First-principles data

CaCuGeSe3 (space group P-6); DFT-r2SCAN; minimum optical phonon frequency ω_min at the Γ point (imaginary modes negative) -116.9 1/cm
Mg2CdZn2O5 (space group R3m); DFT (LDA) (remark: doubtful: it includes the strain energy of another functional's geometry); enthalpy of formation -1.92 eV/atom
Al2CTe (space group R3m); PET-OMat-S (machine-learned potential); enthalpy of formation 0.03 eV/atom
Li2O (space group Fm-3m); DFT-PBE; density ρ 2.004 g/cm^3; mean nearest-neighbour (NN) spacing 2.003 angstrom; unit-cell parameter a 4.627 angstrom; average O-site bond length (8 nearest neighbors) 2.003 angstrom; vs experiment: density 2.013 g/cm³ (given as specific gravity), a = 4.611 Å (anti-fluorite, 298 K)
NbMoW2S4Se4 (space group P-6m2); DFT (LDA); density of electronic states g(E) within roughly 0.4 eV on either side of the Fermi level 0.220 states/eV per atom
CrTiNbN3 (space group P-3m1), +3.6% uniaxial strain along [0001], other dimensions held; DFT-PBEsol; net magnetic moment μ 0.38 μ_B/atom
TlNa2 (space group P6/mmm); DFT-PBEsol (remark: without LO-TO splitting); ω_max(Γ) 163 1/cm
InAlO3 (space group R32), ε_biax = +2% in the (10-10) plane; HSE06@PBE; calculated minimum vertical band gap 4.318 eV